## rutile SnO2 [P42/mnm]
LDA+U results
hole mass (harmonic mean over directions): 1.491 m_e

## CSiO4 [F-43m]
PBE+rVV10L results
remark: without LO-TO splitting
top optical phonon: 1291 cm⁻¹